Relaxed structures from a DFT study of the reaction Al-N + CH3OH → Al-OCH3 + H-N of one molecule with one Al-N bond in amorphous AlN

They can include metastable forms, forms that only their symmetry keeps from distorting, and reference structures, such as a clean host or a free molecule. Many lattices were held, and may come from another functional. Learned potentials proposed many of the starting structures, and made any amorphous part.

A cell of the film after the reaction (54 Al, 1 C, 4 H, 54 N and 1 O atoms), relaxed in r2SCAN+rVV10:
114
Lattice="10.7429 0.1716 0.0752 0.1705 10.4716 0.0191 0.0749 0.0191 10.5014" pbc="T T T"
Al 5.024 0.662 0.073
N 8.473 3.473 0.07
Al 10.549 6.801 0.225
Al 6.899 7.591 0.294
N 5.322 6.738 0.643
Al 3.655 3.295 0.694
Al 7.786 0.37 0.798
N 8.404 6.448 0.809
N 2.476 7.754 0.757
N 10.509 8.576 0.891
Al 4.223 8.222 0.978
Al 2.521 5.989 1.225
N 7.454 9.095 1.331
N 5.331 3.727 1.409
N 0.655 5.633 1.389
N 2.121 0.065 1.648
H 9.822 0.183 1.587
N 10.549 2.643 1.681
Al 8.984 8.15 1.827
N 5.138 0.676 1.909
Al 8.712 3.054 1.932
Al 0.761 3.964 2.042
Al 1.371 8.825 1.955
N 7.652 1.59 2.128
N 2.406 3.096 2.087
Al 5.237 5.453 2.059
Al 5.904 2.293 2.317
Al 1.301 1.562 2.402
Al 8.205 5.815 2.734
N 4.479 8.711 2.732
Al 6.177 9.569 2.733
C 9.901 10.545 2.683
N 3.536 5.722 2.798
Al 3.822 10.48 2.807
H 9.486 1.06 3.009
H 9.042 9.9 2.96
Al 0.384 6.328 3.114
O 0.338 9.955 3.187
N 6.475 5.87 3.443
N 9.331 7.15 3.376
N 8.632 4.152 3.462
N 1.593 7.711 3.543
Al 2.781 4.201 3.577
Al 3.489 7.345 3.733
N 0.786 4.625 3.86
Al 7.522 1.213 4.013
N 0.893 1.766 4.23
N 6.199 2.501 4.17
Al 6.801 4.211 4.341
N 7.073 9.948 4.296
N 3.743 0.543 4.617
Al 10.211 3.326 4.587
H 9.177 9.534 4.645
Al 10.525 0.63 4.949
N 9.008 1.772 4.93
N 3.431 3.247 4.991
Al 2.404 1.711 5.207
Al 4.839 2.073 5.242
Al 5.99 6.595 5.155
Al 9.102 7.461 5.203
Al 0.969 8.092 5.248
N 4.528 7.755 5.313
N 9.911 9.208 5.304
Al 0.89 5.208 5.66
N 2.578 5.891 5.789
Al 3.996 9.546 5.75
N 5.821 4.871 5.958
Al 6.811 9.273 5.97
N 10.622 6.898 6.143
N 7.441 7.45 6.105
Al 3.735 4.545 6.24
N 10.697 3.886 6.396
N 2.226 8.93 6.364
Al 8.854 1.647 6.72
Al 3.272 7.281 6.681
N 10.523 0.728 6.939
Al 9.63 9.736 7.034
N 2.365 1.417 7.09
N 5.296 9.764 7.107
N 5.301 2.303 7.181
N 7.91 10.491 7.153
Al 1.246 2.874 7.421
Al 6.399 3.874 7.45
Al 1.606 10.351 7.468
Al 6.082 0.754 7.723
N 8.137 2.976 7.771
N 2.837 3.953 7.779
Al 9.654 4.162 7.918
Al 7.317 6.639 7.87
Al 10.283 7.035 7.989
Al 3.652 2.313 8.152
N 8.945 5.802 8.403
N 3.849 7.263 8.468
Al 5.065 8.687 8.638
N 9.653 8.755 8.556
N 6.348 5.198 8.824
Al 7.942 9.561 8.858
N 0.395 3.407 9.01
N 6.844 8.101 8.993
Al 1.857 4.792 9.115
N 0.942 6.507 9.076
N 1.633 9.723 9.234
Al 7.996 2.143 9.434
Al 2.273 7.866 9.425
N 6.725 0.733 9.614
Al 4.72 5.864 9.59
Al 10.598 9.744 9.877
N 3.683 1.786 9.964
Al 7.98 5.13 9.961
N 9.35 0.847 10.062
N 4.472 9.558 10.158
Al 2.698 0.122 10.33
N 3.236 4.936 10.349
Al 10.283 2.608 10.386

A cell of the film with the gas or its products, at a minimum along the reaction's path (54 Al, 1 C, 4 H, 54 N and 1 O atoms), relaxed in r2SCAN+rVV10:
114
Lattice="10.7071 0.0089 -0.0502 0.0083 10.5959 -0.0357 -0.0521 -0.0339 10.4276" pbc="T T T"
Al 9.733 8.837 0.045
N 4.449 5.347 0.103
Al 3.616 7.176 0.075
Al 1.839 9.495 0.06
Al 4.617 9.889 0.201
Al 6.033 1.68 0.36
N 0.099 5.957 0.445
N 5.094 8.145 0.423
N 4.098 1.9 0.52
Al 6.813 8.578 0.516
Al 3.628 3.742 0.834
Al 0.537 4.152 0.776
Al 8.904 6.104 0.755
N 6.692 3.318 0.995
Al 8.583 3.188 1.106
N 8.418 7.912 1.152
N 0.531 8.908 1.159
N 3.171 9.934 1.326
N 6.45 10.493 1.27
Al 8.458 0.206 1.449
Al 0.898 7.133 1.661
N 2.799 7.026 1.819
Al 3.217 1.043 2.048
Al 4.259 5.875 1.986
N 8.634 4.813 2.056
N 8.969 1.809 2.24
N 3.616 4.288 2.584
N 0.588 3.919 2.747
Al 6.961 4.321 2.651
Al 3.182 8.626 2.7
N 5.88 5.788 2.767
Al 0.582 9.972 2.756
N 1.518 1.125 3.03
N 10.395 6.945 3.048
Al 8.925 8.154 2.962
N 9.385 9.963 2.978
Al 10.65 2.196 3.135
Al 5.653 10.337 3.054
Al 9.957 5.154 3.28
N 4.466 1.153 3.413
N 4.813 8.715 3.637
Al 8.518 0.836 3.833
Al 2.205 4.328 3.761
Al 5.925 7.197 3.905
N 1.651 8.92 3.897
Al 4.913 4.465 4.18
N 6.641 3.452 4.317
N 6.872 0.284 4.416
N 7.663 7.861 4.389
Al 2.965 1.468 4.536
Al 0.797 7.36 4.494
Al 5.754 1.811 4.725
H 0.623 3.454 4.819
N 9.479 1.893 4.939
N 3.477 3.326 4.961
N 1.652 5.738 4.963
N 9.358 4.993 5.058
N 4.91 6.091 5.263
Al 8.349 3.441 5.373
Al 4.315 9.075 5.416
Al 8.615 6.692 5.501
Al 7.31 9.477 5.57
Al 1.884 9.517 5.659
N 3.342 0.062 5.78
O 1.452 1.832 5.764
C 0.921 3.13 5.806
Al 3.153 6.185 5.993
N 10.32 7.403 5.956
H 1.683 3.805 6.177
Al 0.143 5.579 6.207
N 2.876 8.042 6.27
H 0.019 3.126 6.39
Al 9.803 0.807 6.458
N 5.812 8.856 6.451
H 2.11 1.888 6.619
N 5.332 1.956 6.597
Al 5.799 6.964 6.624
Al 3.956 3.259 6.748
N 0.583 10.091 6.781
N 8.562 10.052 6.896
N 7.555 6.518 7.029
Al 10.049 8.791 7.147
Al 4.177 0.654 7.347
N 8.163 3.432 7.284
N 3.179 4.853 7.441
N 2.768 2.035 7.883
Al 6.558 2.511 7.875
Al 1.208 0.76 7.96
N 10.366 1.771 7.969
N 0.268 4.979 8.023
Al 7.397 4.952 7.957
Al 3.191 8.236 8.05
N 4.748 7.107 8.178
Al 5.592 8.782 8.336
Al 9.724 3.461 8.38
Al 1.858 4.061 8.423
N 5.809 4.153 8.489
Al 4.458 5.375 8.624
Al 8.094 7.293 8.668
N 4.12 9.911 8.688
Al 7.886 10.468 8.721
N 9.864 7.9 8.812
N 6.693 1.233 9.136
N 7.184 8.807 9.15
Al 0.46 6.598 9.191
N 2.102 7.737 9.438
N 7.768 5.699 9.686
N 1.345 0.521 9.797
Al 10.304 1.305 9.813
Al 2.637 1.842 9.771
N 2.007 3.581 10.217
N 9.139 10.55 10.164
N 9.852 3.094 10.26
Al 6.253 4.698 10.281

A cell of the film after the reaction (54 Al, 1 C, 4 H, 54 N and 1 O atoms), relaxed in r2SCAN+rVV10:
114
Lattice="10.7071 0.0089 -0.0502 0.0083 10.5959 -0.0357 -0.0521 -0.0339 10.4276" pbc="T T T"
Al 9.723 8.84 0.039
Al 1.831 9.505 0.037
N 4.443 5.339 0.1
Al 3.603 7.182 0.085
Al 4.61 9.883 0.214
Al 6.015 1.672 0.357
N 0.089 5.958 0.436
N 4.077 1.898 0.527
N 5.084 8.137 0.45
Al 6.803 8.574 0.52
Al 8.892 6.099 0.743
Al 3.616 3.734 0.84
Al 0.522 4.148 0.776
N 6.685 3.311 0.977
Al 8.58 3.179 1.087
N 8.411 7.907 1.144
N 0.526 8.916 1.146
N 3.151 9.941 1.325
N 6.431 10.495 1.265
Al 8.457 0.213 1.437
Al 0.886 7.136 1.653
N 2.787 7.02 1.818
N 8.629 4.806 2.039
Al 4.248 5.87 1.987
Al 3.194 1.044 2.083
N 8.956 1.812 2.233
N 3.605 4.28 2.591
Al 6.957 4.315 2.638
N 0.581 3.918 2.742
Al 3.17 8.624 2.695
N 5.869 5.779 2.767
Al 0.574 9.975 2.755
N 1.496 1.125 3.044
N 10.386 6.945 3.04
Al 8.916 8.153 2.954
N 9.374 9.961 2.965
Al 5.632 10.337 3.056
Al 10.635 2.202 3.155
Al 9.951 5.15 3.27
N 4.435 1.143 3.447
N 4.8 8.71 3.638
Al 8.504 0.837 3.817
Al 2.198 4.314 3.777
Al 5.918 7.194 3.899
N 1.645 8.915 3.894
Al 4.912 4.464 4.174
N 6.639 3.45 4.303
N 6.864 0.28 4.401
N 7.653 7.859 4.382
Al 0.785 7.355 4.489
Al 2.934 1.474 4.623
Al 5.749 1.811 4.712
H 0.7 3.413 4.835
N 9.466 1.896 4.922
N 3.504 3.339 5.002
N 9.347 4.988 5.046
N 1.641 5.729 4.962
N 4.908 6.09 5.266
Al 8.344 3.436 5.359
Al 4.308 9.069 5.418
Al 8.608 6.687 5.49
Al 7.303 9.482 5.559
Al 1.878 9.507 5.657
N 3.345 0.048 5.829
O 1.441 1.78 5.843
C 0.954 3.077 5.838
N 10.309 7.391 5.949
Al 3.143 6.182 5.985
H 1.699 3.767 6.231
Al 0.135 5.565 6.194
N 2.874 8.033 6.271
Al 9.802 0.803 6.428
H 0.015 3.133 6.366
N 5.809 8.867 6.451
N 5.381 1.944 6.58
Al 5.795 6.973 6.619
Al 4.081 3.33 6.778
N 0.554 10.065 6.751
N 8.548 10.058 6.89
H 2.391 2.038 6.969
N 7.549 6.521 7.022
Al 10.031 8.783 7.134
N 8.168 3.437 7.278
Al 4.26 0.632 7.353
N 3.177 4.885 7.449
Al 1.225 0.789 7.83
N 10.373 1.778 7.937
N 2.897 2.07 7.914
Al 6.59 2.498 7.863
Al 7.388 4.952 7.938
N 0.255 4.999 8.02
Al 3.195 8.241 8.05
N 4.76 7.12 8.183
Al 5.598 8.785 8.337
Al 9.734 3.462 8.364
N 5.78 4.146 8.439
Al 1.856 4.148 8.45
Al 4.455 5.402 8.629
Al 8.082 7.289 8.665
N 4.138 9.908 8.703
Al 7.883 10.465 8.714
N 9.849 7.903 8.806
N 6.679 1.226 9.13
Al 0.446 6.614 9.187
N 7.182 8.805 9.157
N 2.099 7.737 9.432
N 1.356 0.505 9.701
N 7.746 5.688 9.673
Al 10.321 1.292 9.763
Al 2.615 1.837 9.775
N 9.854 3.081 10.242
N 1.996 3.583 10.214
N 9.139 10.556 10.151
Al 6.239 4.683 10.264

A cell of the film with the gas or its products, at a minimum along the reaction's path (54 Al, 1 C, 4 H, 54 N and 1 O atoms), relaxed in r2SCAN+rVV10:
114
Lattice="10.7071 0.0089 -0.0502 0.0083 10.5959 -0.0357 -0.0521 -0.0339 10.4276" pbc="T T T"
Al 9.691 8.9 -0.043
Al 1.788 9.555 -0.034
N 4.393 5.393 0.075
Al 3.591 7.23 0.123
Al 4.56 9.957 0.157
Al 5.982 1.736 0.325
N 0.013 6.026 0.323
N 4.049 1.95 0.427
N 5.059 8.224 0.402
Al 6.766 8.679 0.454
Al 0.432 4.214 0.624
Al 8.811 6.18 0.623
Al 3.494 3.776 0.711
N 6.598 3.387 0.924
Al 8.511 3.27 1.015
N 8.364 7.982 1.054
N 0.483 8.942 1.063
N 3.105 9.98 1.245
N 6.379 10.584 1.22
Al 8.418 0.31 1.364
Al 0.822 7.178 1.555
N 2.734 7.057 1.825
Al 3.134 1.116 1.899
N 8.464 4.945 1.925
Al 4.072 5.766 2.07
N 8.892 1.91 2.167
N 3.286 4.2 2.444
N 0.316 4.005 2.538
Al 6.857 4.358 2.551
Al 3.119 8.7 2.637
Al 0.484 9.99 2.644
N 1.388 1.064 2.825
N 5.711 5.784 2.856
Al 8.849 8.244 2.868
N 9.299 10.048 2.888
N 10.318 7.011 2.953
Al 5.578 10.499 3.014
Al 10.618 2.265 3.082
Al 9.774 5.242 3.152
N 4.319 1.27 3.337
Al 1.841 4.46 3.455
N 4.738 8.862 3.584
Al 8.446 0.965 3.75
Al 5.848 7.364 3.823
N 1.582 8.972 3.825
N 6.786 0.469 4.35
Al 2.745 1.304 4.303
N 6.792 3.561 4.281
N 7.597 7.974 4.308
Al 0.744 7.399 4.38
O 1.771 2.887 4.493
Al 5.361 4.794 4.497
Al 5.569 2.049 4.74
H 3.402 3.698 4.692
N 9.519 1.973 4.85
N 1.634 5.763 4.856
N 9.325 5.101 4.973
N 4.253 3.527 5.192
Al 8.394 3.513 5.301
N 4.916 6.393 5.278
Al 8.586 6.809 5.414
Al 4.232 9.173 5.368
Al 7.223 9.673 5.506
H 0.197 3.541 5.61
Al 1.779 9.527 5.601
N 3.172 0.162 5.712
C 1.194 3.125 5.738
Al 3.126 6.257 5.935
N 10.31 7.496 5.868
Al 0.116 5.636 6.108
H 1.038 2.181 6.219
N 2.816 8.117 6.245
H 1.864 3.771 6.29
Al 9.748 0.921 6.397
N 5.743 9.056 6.413
Al 5.807 7.188 6.613
N 5.417 1.844 6.665
N 0.52 10.252 6.659
N 8.513 10.169 6.832
N 7.528 6.618 6.942
Al 4.209 3.354 7.027
Al 10.005 8.905 7.053
N 8.131 3.519 7.204
Al 4.079 0.74 7.277
N 3.136 4.983 7.407
Al 1.252 0.912 7.82
Al 6.632 2.499 7.837
Al 7.312 5.029 7.837
N 10.379 1.9 7.86
N 2.816 2.144 7.855
N 0.24 5.032 7.905
Al 3.173 8.294 8.031
N 4.766 7.243 8.152
Al 9.699 3.56 8.27
Al 1.832 4.067 8.298
N 5.677 4.196 8.32
Al 5.548 8.954 8.295
Al 4.383 5.539 8.588
Al 8.042 7.374 8.587
N 4.046 10.003 8.647
N 9.826 7.976 8.708
Al 7.883 10.547 8.68
Al 0.433 6.661 9.083
N 7.15 8.901 9.086
N 6.79 1.347 9.184
N 2.087 7.767 9.41
N 7.653 5.757 9.567
N 1.308 0.567 9.662
Al 10.285 1.387 9.697
Al 2.607 1.877 9.675
N 9.135 0.022 10.132
N 9.749 3.167 10.14
N 1.902 3.604 10.096
Al 6.163 4.731 10.183

A cell of the film after the reaction (54 Al, 1 C, 4 H, 54 N and 1 O atoms), relaxed in r2SCAN+rVV10:
114
Lattice="10.7071 0.0089 -0.0502 0.0083 10.5959 -0.0357 -0.0521 -0.0339 10.4276" pbc="T T T"
N 4.445 5.358 0.024
Al 3.622 7.22 0.042
Al 4.644 9.911 0.107
N 0.068 5.999 0.247
Al 6.021 1.703 0.272
N 5.124 8.162 0.323
Al 6.832 8.613 0.379
N 4.1 1.909 0.45
Al 0.491 4.195 0.555
Al 8.872 6.138 0.552
Al 3.582 3.727 0.744
N 6.662 3.356 0.857
Al 8.571 3.232 0.951
N 8.431 7.934 0.983
N 0.543 8.889 0.971
N 6.444 10.528 1.139
N 3.197 9.931 1.204
Al 8.477 0.28 1.291
Al 0.873 7.143 1.491
N 2.785 7.022 1.752
N 8.548 4.901 1.866
Al 3.146 1.046 1.955
Al 4.187 5.807 1.958
N 8.932 1.884 2.111
N 1.326 1.083 2.425
N 0.429 4.029 2.454
N 3.505 4.221 2.524
Al 6.936 4.337 2.494
Al 0.547 9.998 2.506
Al 3.171 8.662 2.588
N 5.814 5.775 2.744
Al 8.922 8.198 2.794
N 9.369 9.995 2.787
N 10.394 6.986 2.903
Al 5.669 10.413 2.926
Al 0.021 2.251 2.982
Al 9.862 5.219 3.088
N 4.506 1.261 3.306
Al 1.942 4.43 3.413
N 4.806 8.809 3.526
Al 8.585 0.889 3.673
N 1.635 8.987 3.735
Al 5.912 7.289 3.779
N 6.752 3.515 4.216
Al 5.154 4.627 4.248
N 7.671 7.915 4.244
N 6.933 0.334 4.255
O 1.716 2.775 4.349
Al 0.812 7.406 4.336
Al 3.289 1.744 4.57
Al 5.917 1.863 4.655
N 9.528 1.943 4.812
N 1.697 5.734 4.817
N 9.383 5.05 4.901
H 3.203 4.073 5.141
N 4.008 3.45 5.197
Al 8.423 3.484 5.233
N 4.93 6.247 5.18
Al 4.321 9.197 5.303
Al 8.648 6.753 5.351
Al 7.338 9.558 5.437
Al 1.881 9.625 5.467
C 1.198 2.992 5.636
H 0.203 3.414 5.568
N 3.304 0.217 5.677
N 10.365 7.45 5.811
Al 3.169 6.289 5.903
Al 0.178 5.593 6.047
H 1.076 2.02 6.076
H 1.878 3.604 6.214
N 2.881 8.16 6.151
Al 9.808 0.896 6.348
N 5.831 8.973 6.324
N 5.5 1.851 6.53
Al 5.836 7.089 6.506
N 0.599 10.244 6.569
N 8.588 10.123 6.775
N 7.572 6.565 6.867
Al 4.29 3.351 7.026
Al 10.099 8.878 6.981
N 8.189 3.485 7.147
Al 4.193 0.729 7.271
N 3.176 4.971 7.364
Al 1.342 0.896 7.751
N 10.459 1.872 7.808
Al 6.702 2.467 7.764
N 0.304 4.99 7.848
Al 7.361 4.99 7.775
N 2.927 2.132 7.854
Al 3.228 8.303 7.949
N 4.803 7.2 8.051
Al 9.765 3.523 8.211
Al 5.624 8.883 8.208
Al 1.902 4.043 8.28
N 5.721 4.156 8.262
Al 4.426 5.514 8.545
Al 8.11 7.333 8.501
N 9.888 7.944 8.629
N 4.15 9.965 8.589
Al 7.934 10.505 8.614
Al 0.494 6.638 9.013
N 7.215 8.851 9.016
N 6.786 1.286 9.095
N 2.148 7.752 9.324
N 7.704 5.72 9.498
N 1.391 0.52 9.572
Al 10.374 1.346 9.65
Al 2.665 1.848 9.683
N 9.19 -0.005 10.057
N 9.815 3.13 10.081
N 1.991 3.595 10.092
Al 6.218 4.702 10.129
Al 9.697 8.831 10.305
Al 1.806 9.505 10.346

A cell of the film with the gas or its products, at a minimum along the reaction's path (54 Al, 1 C, 4 H, 54 N and 1 O atoms), relaxed in r2SCAN+rVV10:
114
Lattice="10.9752 -0.1282 -0.0879 -0.1298 10.3361 -0.1407 -0.0897 -0.1391 10.4446" pbc="T T T"
Al 9.384 7.115 -0.061
Al 9.084 2.43 -0.029
N 6.092 5.261 0.204
Al 2.826 6.628 0.164
Al 0.656 2.283 0.269
N 10.499 3.648 0.403
N 10.811 8.094 0.459
Al 7.106 6.682 0.588
Al 3.873 2.438 0.788
N 3.789 8.192 0.764
Al -0.125 10.108 1.066
N 6.405 0.207 1.222
Al 7.482 9.176 1.237
Al 2.627 9.663 1.183
N 8.762 6.023 1.325
N 1.705 5.943 1.388
Al 6.318 2.22 1.574
N 8.175 2.684 1.6
N 3.662 0.869 1.796
Al 9.356 4.335 1.786
O 0.597 1.515 1.9
H 1.561 3.48 1.898
Al 0.677 7.318 1.923
Al 5.603 4.869 1.978
N 6.622 7.663 2.105
N 4.819 3.269 2.152
Al 4.752 7.701 2.308
N 8.876 9.931 2.255
N 1.327 9.758 2.511
Al 5.177 0.151 2.607
N 2.015 3.325 2.805
Al 2.67 5.177 2.823
Al 8.21 1.308 2.895
N 4.383 5.972 2.883
Al 7.851 6.497 2.91
Al 2.283 1.304 2.971
C 10.872 1.627 2.996
H 10.342 2.575 2.984
H 10.207 0.79 3.155
N 7.016 4.923 3.433
N 6.144 1.46 3.548
N 4.564 9.088 3.527
N 9.995 4.538 3.575
N 0.462 7.372 3.68
Al 4.636 2.595 3.92
Al 8.845 9.094 3.918
H 0.558 1.713 3.963
Al 0.721 3.934 4.127
Al 0.704 9.111 4.054
N 8.688 7.266 4.313
Al 5.505 5.513 4.382
Al 10.213 6.248 4.418
Al 8.384 3.972 4.482
N 8.556 2.09 4.605
N 1.962 5.209 4.57
N 3.074 1.336 4.724
Al 5.878 8.721 4.838
Al 3.418 9.781 4.908
N 7.423 9.732 4.992
N 4.815 3.998 5.135
N 10.286 9.839 5.079
Al 6.995 1.196 5.17
Al 1.68 6.918 5.336
N 1.92 8.83 5.423
N 5.953 6.925 5.452
Al 9.982 1.493 5.668
N 0.374 2.988 5.769
Al 3.217 4.671 5.816
Al 7.745 6.644 5.819
N 8.598 4.828 6.187
N 4.672 9.249 6.179
Al 2.049 2.059 6.302
N 0.016 6.437 6.266
Al 8.685 9.488 6.393
N 3.167 6.384 6.543
Al 10.836 4.494 6.642
Al 0.751 9.576 6.578
Al 4.663 7.443 6.728
N 6.142 1.701 6.758
Al 5.189 3.308 6.84
N 3.258 3.234 7.14
N 9.207 0.845 7.233
N 8.206 7.848 7.152
Al 5.305 0.137 7.514
Al 9.903 7.129 7.512
N 1.332 0.835 7.591
Al 8.049 4.566 7.933
N 10.705 8.792 7.912
Al 7.627 1.428 7.974
N 6.092 4.52 7.986
Al 2.243 6.088 8.082
N 0.962 4.623 8.288
Al 10.535 0.332 8.435
N 5.283 7.5 8.519
Al 7.022 8.367 8.549
N 6.828 -0.132 8.625
Al 2.559 3.699 8.803
N 9.462 5.828 8.871
N 4.118 -0.069 9.013
N 8.04 2.962 8.981
Al 5.119 5.703 9.036
Al 2.439 0.712 9.144
N 2.172 7.56 9.088
Al 3.841 8.453 9.331
N 3.397 5.233 9.377
Al 0.76 8.559 9.497
Al 6.363 3.577 9.611
Al 10.791 4.74 9.586
Al 5.67 0.416 9.994
N 10.119 0.842 10.129
N 2.303 2.396 10.066
N 5.415 2.206 10.243
N 7.769 7.982 10.164
N 1.392 10.075 10.263

A cell of the film after the reaction (54 Al, 1 C, 4 H, 54 N and 1 O atoms), relaxed in r2SCAN+rVV10:
114
Lattice="10.9752 -0.1282 -0.0879 -0.1298 10.3361 -0.1407 -0.0897 -0.1391 10.4446" pbc="T T T"
Al 9.357 7.083 -0.064
Al 9.105 2.432 -0.016
N 6.068 5.256 0.214
Al 2.818 6.657 0.154
Al 0.69 2.231 0.295
N 10.536 3.621 0.437
N 10.77 8.076 0.379
Al 7.083 6.673 0.604
N 3.802 8.216 0.746
Al 3.894 2.436 0.761
Al 10.828 9.925 0.933
N 6.389 0.207 1.226
Al 7.466 9.167 1.245
Al 2.604 9.672 1.158
N 8.73 5.998 1.322
N 1.665 6.037 1.376
Al 6.338 2.213 1.566
N 8.185 2.676 1.608
N 3.625 0.873 1.802
Al 9.367 4.332 1.798
O 0.716 1.426 1.946
H 1.441 3.571 1.871
Al 0.747 7.524 1.948
Al 5.578 4.865 1.982
N 6.614 7.66 2.124
N 4.824 3.244 2.157
Al 4.743 7.71 2.299
N 8.859 9.921 2.263
N 1.233 9.449 2.366
Al 5.158 0.161 2.607
N 1.961 3.419 2.743
Al 2.612 5.255 2.811
Al 8.223 1.302 2.901
H 10.38 2.511 2.929
N 4.361 5.978 2.879
Al 7.846 6.483 2.914
Al 2.363 1.539 2.958
C 10.918 1.569 3.004
H 10.252 0.729 3.147
N 6.995 4.916 3.438
N 4.553 9.096 3.522
N 6.161 1.446 3.561
N 9.976 4.522 3.587
N 0.46 7.316 3.718
Al 4.729 2.628 3.944
Al 8.835 9.084 3.929
H 0.573 1.693 3.992
Al 0.692 9.074 4.044
Al 0.701 3.956 4.141
N 8.677 7.255 4.321
Al 5.494 5.535 4.381
Al 10.193 6.228 4.441
Al 8.373 3.963 4.49
N 8.567 2.08 4.607
N 1.968 5.196 4.583
N 3.053 1.366 4.704
Al 5.873 8.729 4.834
Al 3.411 9.795 4.895
N 7.429 9.722 5.017
N 10.289 9.839 5.067
Al 7.016 1.182 5.185
N 4.836 4.015 5.156
Al 1.66 6.91 5.331
N 1.921 8.842 5.403
N 5.944 6.939 5.453
Al 9.987 1.49 5.674
N 0.372 2.994 5.777
Al 3.225 4.676 5.819
Al 7.732 6.638 5.829
N 8.584 4.824 6.19
N 4.663 9.268 6.17
Al 2.042 2.081 6.307
N 0.012 6.422 6.29
Al 8.704 9.473 6.416
N 3.163 6.391 6.539
Al 0.747 9.589 6.556
Al 10.837 4.489 6.679
Al 4.65 7.457 6.722
N 6.155 1.709 6.762
Al 5.203 3.319 6.857
N 3.267 3.238 7.145
N 9.22 0.845 7.243
N 8.204 7.832 7.166
Al 5.316 0.143 7.51
Al 9.9 7.114 7.526
N 1.336 0.843 7.577
Al 8.069 4.567 7.949
N 10.695 8.8 7.879
Al 7.639 1.43 7.984
N 6.104 4.525 8.001
Al 2.24 6.094 8.078
N 0.969 4.624 8.313
Al 10.549 0.332 8.448
N 5.278 7.504 8.507
N 6.838 -0.136 8.622
Al 7.015 8.358 8.551
Al 2.564 3.707 8.808
N 9.468 5.793 8.879
N 4.13 -0.057 9.006
N 8.052 2.959 8.997
Al 5.116 5.708 9.037
Al 2.45 0.717 9.117
N 2.18 7.578 9.065
Al 3.846 8.463 9.319
N 3.394 5.246 9.381
Al 0.75 8.554 9.462
Al 6.376 3.585 9.62
Al -0.135 4.888 9.741
Al 5.682 0.412 9.987
N 2.32 2.391 10.059
N 10.125 0.83 10.158
N 5.432 2.204 10.241
N 7.74 7.965 10.172
N 1.384 10.084 10.219

A cell of the film after the reaction (54 Al, 1 C, 4 H, 54 N and 1 O atoms), relaxed in r2SCAN+rVV10:
114
Lattice="10.9752 -0.1282 -0.0879 -0.1298 10.3361 -0.1407 -0.0897 -0.1391 10.4446" pbc="T T T"
Al 9.093 2.592 -0.106
Al 9.277 7.151 -0.145
Al 2.894 6.844 0.076
N 5.993 5.393 0.208
N 10.485 3.873 0.27
N 10.646 8.216 0.331
Al 0.633 2.492 0.632
Al 7.005 6.821 0.594
N 3.809 8.348 0.719
Al 3.955 2.417 0.761
Al 10.618 10.062 0.904
H 1.043 5.697 1.026
Al 2.583 9.753 1.103
Al 7.451 9.328 1.24
N 6.298 0.285 1.251
N 8.666 6.118 1.27
N 1.673 6.459 1.297
H 2.941 4.387 1.407
N 8.304 2.76 1.584
Al 9.324 4.46 1.708
Al 6.489 2.194 1.81
N 3.445 0.952 1.894
Al 0.607 7.818 1.878
Al 5.46 4.95 1.964
H 2.45 2.821 2.117
N 4.892 3.264 2.131
N 6.582 7.81 2.13
N 9.013 10.036 2.148
C 2.497 3.892 2.271
Al 4.708 7.823 2.316
N 1.142 9.624 2.421
O 1.242 4.411 2.504
Al 5.04 0.259 2.627
N 0.306 2.016 2.593
Al 9.296 1.583 2.726
N 4.156 6.134 2.933
Al 7.799 6.584 2.87
Al 1.911 1.057 3.075
H 3.137 4.062 3.14
Al 2.155 5.944 3.107
N 6.866 5.053 3.343
N 9.837 4.602 3.526
N 4.441 9.177 3.531
N 5.939 1.503 3.634
N 0.676 7.238 3.648
Al 8.803 9.236 3.838
Al 4.572 2.654 3.913
Al 0.373 3.631 3.884
Al 0.644 9.065 4.116
N 8.745 7.383 4.202
Al 8.238 4.063 4.403
Al 5.397 5.629 4.363
Al 10.191 6.25 4.369
N 8.647 2.147 4.466
N 2.868 1.347 4.705
Al 5.816 8.867 4.797
N 1.706 5.032 4.865
N 7.411 9.802 4.936
Al 3.359 9.861 4.94
Al 7.059 1.269 5
N 10.267 9.869 5.033
N 4.751 4.074 5.116
N 5.879 7.075 5.371
Al 1.629 6.983 5.511
N 1.867 8.874 5.465
Al 9.969 1.524 5.633
N 0.351 2.905 5.668
Al 7.669 6.77 5.709
Al 3.201 4.674 5.873
N 8.233 4.996 6.01
N -0.083 6.51 6.236
N 4.632 9.378 6.187
Al 1.991 2.077 6.284
Al 0.435 4.677 6.355
Al 8.649 9.563 6.361
N 3.164 6.436 6.532
Al 0.693 9.669 6.601
N 6.202 1.797 6.664
Al 4.645 7.554 6.693
Al 5.198 3.36 6.816
N 8.13 7.943 7.085
N 9.212 0.907 7.223
N 3.251 3.229 7.164
Al 9.804 7.192 7.448
Al 5.299 0.295 7.488
N 1.287 0.907 7.618
Al 7.928 4.688 7.772
Al 7.62 1.535 7.912
N 10.627 8.867 7.891
N 6.007 4.59 7.992
Al 2.258 6.166 8.104
N 1.001 4.696 8.156
Al 10.532 0.448 8.482
N 5.241 7.593 8.481
Al 6.982 8.466 8.511
N 6.816 -0.024 8.596
Al 2.542 3.741 8.832
N 9.306 5.909 8.751
N 8.047 3.096 8.9
N 4.097 0.095 9.012
Al 5.076 5.792 9.021
N 2.182 7.708 9.004
Al 2.374 0.833 9.177
Al 10.549 4.66 9.186
Al 3.845 8.622 9.258
N 3.343 5.324 9.403
Al 0.705 8.63 9.447
Al 6.357 3.69 9.626
Al 5.701 0.529 9.985
N 2.261 2.478 10.145
N 7.683 8.094 10.149
N 10.164 1.014 10.217
N 5.455 2.292 10.216
N 1.321 10.133 10.252
